* Xe–Tl pair (neutral atoms, isolated), classical trajectories on the repulsive branch of the lowest potential curve found, at the stated c.m. energy: scalar-relativistic PBE0 (remark: not checked against measurements) elastic momentum-transfer cross section Q_m at 100 eV 6.30 Å², elastic momentum-transfer cross section Q_m at 300 eV 4.06 Å², elastic momentum-transfer cross section Q_m at 1000 eV 2.36 Å², elastic momentum-transfer cross section Q_m at 3000 eV 1.31 Å²
* aqueous cleavage of the Si-N bond of SiCl(OH)2-NHSiH3 (a cluster model of nitride with leftover Cl) by water (helped by H3PO4), 3 additional explicit H₂O, etchant at 1 mol L⁻¹, associative reaction path: ωB97M-V/SMD//B3LYP-D4 (remark: this method missed its lab check; ωB97M-V's Si-N barriers are far below those from measured etch rates) Δ‡G at 25 °C (greatest increase from the reactants or any preceding local minimum) 48.8 kJ mol⁻¹, log10 of the pseudo-first-order Eyring rate constant per bond in s⁻¹ at 25 °C and 1 mol/L etchant 4.2, log_10 of the second-order transition-state theory rate constant per bond in M⁻¹ s⁻¹ (25 °C, dilute limit) 4.2
* clean RuAl(110) surface, C atom (bonded to 3 H and N; one of 8 alike) of intact adsorbed Zr(NMe2)4, surface coverage 1.00 nm⁻²: PBEsol ΔSCF on r²SCAN+rVV10 geometries (remark: its lab check passed, but had no case like this) C 1s core-electron binding energy (CEBE) from E_F on a scale anchored to one measured line 285.42 eV
* gaseous CH2Cl, name: chloromethyl radical: B2GP-PLYP-D3(BJ)//ωB97X-D3(BJ) IP_ad 8.72 eV, electron affinity (adiabatic) 0.56 eV